Task: estimate the DFT (LDA) result for intermetallic TiRuAl2 in F-43m.
Answer: calculated smallest direct gap 0.433 eV

Task: estimate the MN15 result for Ca2BiBr (calcium bismuth bromide) in R-3m (-1% uniaxial strain along [0001]).
Answer: calculated smallest direct gap 1.814 eV